harmonic transition-state theory on rev-vdW-DF2 gives the reaction TiCpCl3* → TiCpCl2* + Cl* on Al-terminated γ-TiAl(110) precovered with 6.6 H per nm² (in-plane cell area 1.37 nm²) (remark: this method missed its lab check on clean surfaces' barriers; counts from the reactant's rearranged layer; the top may be too high, as its layer is in a higher form than the reactant's; may be too fast, as any rise to the separated fragments isn't counted) a log10 of the unblocked reaction probability per gas-surface encounter at 300 °C (no blocking by the layer) of 0.0. hybrid DFT (HSE06) predicts that Be on Si's site next to F on C's site in 4H-SiC (P63mc) (4H polytype, charge 0, spin 1/2, on the hexagonal site of Si and the quasi-cubic site of C, about C1 symmetry, nucleus: Si with 3 C at 1.83 to 1.85 Å and 1 F at 1.85 Å, 3.45 Å from the atom with the most spin) (remark: this charge is never the stable one; the isotropic part lacks core polarization) has a ²⁹Si Fermi contact term of -6.69 MHz and a ²⁹Si dipolar hyperfine coupling T (A∥ = a$_{iso}$ + 2T) of -5.26 MHz. ωB97M-V/SMD//B3LYP-D4 with 12 explicit outer waters predicts that the loss of H⁺ from [Cr(C$_{4}$H$_{5}$O$_{6}$)(H$_{2}$O)$_{4}$]²⁺ to form [Cr(C$_{4}$H$_{4}$O$_{6}$)(H$_{2}$O)$_{4}$]⁺ in aqueous solution (ligand, in any protonation state: L-tartrate) (remark: this method missed its lab check; the method's mean absolute error on like measurements is 1.6 log units) has a −log₁₀ K$_{a}$ (T = 25 °C) of 1.1 and a standard free energy of reaction (ΔG°_r, 25 °C) of 6.2 kJ/mol. PBEsol on HSE06 geometries gives the Hf$_\text{Al}$–O$_\text{N}$ pair in wurtzite AlN (P6$_{3}$mc) (charge +1, spin 1/2, about C1 symmetry, nucleus: N with 4 Al at 1.88 to 1.90 Å, 3.61 Å from the atom with the most spin) (remark: the sign means little, as η is near 1) a C$_{Q}$(¹⁴N) of -0.22 MHz. RPBE//rev-vdW-DF2 predicts that N$_{2}$H$_{4}$ adsorbed on Rh(111) with a precoverage of 3.0 PF$_{3}$ nm⁻² (in-plane cell area 1.01 nm²) (remark: the same calculation in rev-vdW-DF2 missed its lab check on clean surfaces) has an energy of adsorption (negative = exothermic) of -0.75 eV and a change in adsorbate binding energy from the clean surface (positive = weakened, negative = strengthened) of -0.15 eV. r2SCAN+rVV10 gives the band of the rock of CH3 bonded to Si (the highest in wavenumber of 3 such; 3 modes per cell) at the reacting site after the step N-H* + SiMe3(NMe2) → N-SiMe3* + HNMe2 on β-Si3N4(10-10) with 4.5 NH2 and 4.5 NH per nm² (1.3 nm² cell) (remark: such values missed their lab check in r2SCAN+rVV10; the product may have lower forms) a lower end of the band's harmonic frequency range of 850 cm^-1, a highest harmonic frequency in the band of 865 cm^-1, a harmonic infrared absorption frequency for surface-normal polarisation of 850 cm^-1 and an IR frequency in the harmonic approximation, with the E-field along the surface of 855 cm^-1. LAK on r2SCAN geometries gives an O atom (bonded to 1 Ga and 3 Zn; 3.08 Å from the defect) at interstitial H (charge -1; as a hydroxyl; nearest metals Ga at 2.3 Å, Zn at 2.3 Å, Zn at 2.6 Å, Zn at 2.7 Å and Zn at 2.8 Å) in amorphous oxide with a metal composition of In:Ga:Zn = 1:3:6 (remark: such values missed their lab check; a learned potential made the glass; metals trap two of the electrons, and in HSE06 such forms are almost never as stable as charge +1) a ¹⁷O quadrupolar coupling constant C_Q of -4.02 MHz. hybrid DFT (HSE06) gives C on O's site next to interstitial Cu in α-quartz SiO2 (P3221) (net spin 1 μB at charge 0 and 0 μB at charge -1, in a metastable form at charge -1) (remark: such values missed their lab check) a Franck–Condon shift d$_{FC}$ in charge state 0, from the geometry of charge state -1 of 1.06 eV, a mean number of phonons emitted (Huang–Rhys factor) on relaxing in charge state 0 from the charge -1 geometry of 23, an effective mode energy in charge state 0, one-dimensional 0/-1 configuration coordinate of 35 meV, a Franck–Condon shift d$_{FC}$ in charge state -1, from the geometry of charge state 0 of 1.02 eV, a mean number of phonons emitted (Huang–Rhys factor) on relaxing in charge state -1 from the charge 0 geometry of 23 and an effective mode energy in charge state -1, one-dimensional 0/-1 configuration coordinate of 34 meV.